Calculated properties

We ran r2SCAN on HSE06 geometries on a strontium substitutional on hafnium next to a nitrogen substitutional on oxygen in monoclinic HfO2 (charge +2, spin 1/2, on the O site with 3 Hf at a mean 2.08 Å, about C1 symmetry, nucleus: O with 1 N at 1.38 Å and 3 Hf at 2.24 to 2.37 Å, 1.38 Å from the atom with the most spin) (remark: in a test radical the isotropic part was over 25% off the all-electron value) and found that its isotropic ¹⁷O HFCC is -21.7 MHz and its anisotropic ¹⁷O hyperfine coupling constant b (A∥ = a + 2b) is -20.5 MHz.